With DFT (PBEsol), we obtain for the GaMg4Pt2Si(11-20) surface in No. 187 (film 10.8 angstroms in thickness) an E_surf of 1.24 J/m2.
With DFT-LDA, we obtain for a neutral O interstitial in NiCu15 in P-6m2 (48-atom cell, Cu-rich) (remark: doubtful: it includes the strain energy of another functional's geometry) a defect formation energy of -0.66 eV.
With LAK, we obtain for hafnium at the yttrium position in Ir2Si2Y in No. 67 (1 of 6 replaced) a density of states N(E) averaged over approximately E_F ± 0.4 eV of 0.400 states/eV per atom.
With DFT (PBEsol), we obtain for the As5GaIn4(1 0 0) surface in No. 82 (film 14.2 angstroms in thickness) an E_surf of 0.78 J/m2.
With DFT (PBEsol), we obtain for the MgPb3S3Se(0 1 0) surface in No. 8 (film 4.1 angstroms in thickness) a conduction band minimum below the vacuum level of 2.90 eV.
Calculations on the (100) surface of SrZn2Ge2 in P4/nmm (8.7 Å film) with PET-OMat-S (machine-learned potential) yield an E_surf of 0.61 J/m2.
Calculations on Te (tellurium) in No. 221 with HSE06 hybrid DFT yield a density of states N(E) averaged over approximately E_F ± 0.2 eV of 0.533 states/eV per atom and a mean carrier speed at the Fermi energy of 16.79 10⁵ m/s.
With rMS-RPBEl, we obtain for UFe2B6 in Immm a density of states N(E) averaged over approximately E_F ± 0.4 eV of 0.690 states/eV per atom, a spin polarisation in the vicinity of the Fermi level of 25.71 % and a maximum site-projected spin moment of 1.171 μ_B.
With DFT (PBEsol), we obtain for the (010) surface of Ni3Cu in C2/m (7.4 Å film) a mean distance to the closest neighbouring atom of 2.374 Å, a film thickness measured between the outermost atomic centers of 6.129 Å and a min. internuclear distance of 2.338 Å.
Calculations on the Hg2SeTe4Zn3(11-20) surface in No. 160 (film 4.4 angstroms in thickness) with DFT (PBEsol) yield an IP of 5.31 eV.
With BLYP, we obtain for F6GaRu in No. 148 a maximum site-projected spin moment of 0.842 μ_B.
With DFT (PBEsol), we obtain for a (10-11) film of Fe4Ni (~8 Å thick ({733} of the parent cubic lattice), outermost Fe replaced by Cu) a density of states N(E) averaged over approximately E_F ± 0.2 eV of 1.012 states/eV per atom, a spin polarisation in the vicinity of the Fermi level of -42.06 % and a maximum site-projected spin moment of 2.766 μ_B.
With MS-B86bl, we obtain for gold at the platinum position in Ga2IrLaPt in No. 67 (1 of 6 replaced) (remark: doubtful: it includes the strain energy of another functional's geometry) a substitution energy E_sub of 0.71 eV.
With DFT (PBEsol), we obtain for Cl6CsInZn in No. 149 a Hill shear modulus of 7.34 GPa, an E_VRH of 19.47 GPa, a stiffness matrix element C11 of 35.92 GPa, a stiffness matrix element C12 of 16.51 GPa and a stiffness matrix element C13 of 11.80 GPa.
Calculations on hafnium at the tantalum position in Pd6TaV in No. 123 (1 of 4 replaced) with HSE06 hybrid DFT (remark: doubtful: the average over energy may be far from the value at the Fermi level itself, and can even change the other way) yield a spin polarisation in the vicinity of the Fermi level of 46.09 %.
With HSE06 hybrid DFT, we obtain for the Cd6SSe5(10-10) surface in No. 157 (film 19.2 angstroms in thickness) an E_surf of 0.28 J/m2.
With N12, we obtain for In6SSe in No. 10 (remark: doubtful: it includes the strain energy of another functional's geometry) an In3Se–In3S mixing energy (R-3m endmembers as reference) of 5.548 meV/atom.
With DFT (PBEsol), we obtain for the Fe2MnNiPt2(1 1 0) surface in No. 123 (film 7.6 angstroms in thickness) (remark: not the ground state) a density of states N(E) averaged over approximately E_F ± 0.2 eV of 0.939 states/eV per atom, a spin polarisation in the vicinity of the Fermi level of -44.53 % and a maximum site-projected spin moment of 4.030 μ_B.
Calculations on the Al3Ir2PdZr3(10-10) surface in No. 189 (film 12.3 angstroms in thickness) with r2SCAN+SOC yield a density of states N(E) averaged over approximately E_F ± 0.2 eV of 0.610 states/eV per atom.
Calculations on a neutral zinc-on-copper antisite defect in Ca3Cu2Sb4Zn2 in No. 164 (44-atom simulation cell) with r2SCAN+D3(BJ) yield a density of states N(E) averaged over approximately E_F ± 0.4 eV of 0.184 states/eV per atom.
With PET-OMAD-S+D3(BJ) (machine-learned potential), we obtain for GaAl2AsSb2 in I-4m2 a Hill shear modulus of 30.17 GPa, an E_VRH of 77.43 GPa, a stiffness matrix element C11 of 107.0 GPa, a stiffness matrix element C12 of 26.56 GPa, a stiffness matrix element C13 of 46.07 GPa and a stiffness matrix element C33 of 84.55 GPa.
With DFT-LDA, we obtain for a neutral tellurium vacancy (site 3 of 3) in Cd8S5Te3 in No. 8 (32-atom cell, μ_i = μ_i(pure element)) (remark: doubtful: it includes the strain energy of another functional's geometry) a defect formation energy of 2.59 eV.
Calculations on a neutral Rh vacancy in Nb4Rh in R-3m (35-atom cell, Nb-rich) with MACE-MPA-0 (machine-learned potential) yield a defect formation energy of 2.89 eV.
Calculations on the (10-10) surface of MgZrSe2 in P63/mmc (9.6 Å film) with HSE06 hybrid DFT yield a workfunction of 3.77 eV.